Ruddlesden-Popper Ca4Hf3O10, (001) film at +2% biaxial strain, space group P21/c; r²SCAN+rVV10 (remark: not checked against measurements; the Ruddlesden-Popper cell can't hold tilts that may lower it); proportion of the valence band edge derived from oxygen states 0.94; hafnium character of the conduction-band-edge states 0.76; calcium character of the conduction-band-edge states 0.17; oxygen character of the conduction-band-edge states 0.07